[vdW-DF3-opt1] D019 Ir3W, zinc substitutional on iridium, 1 in 18: N(E) within ~0.4 eV of EF = 0.593 states/eV per atom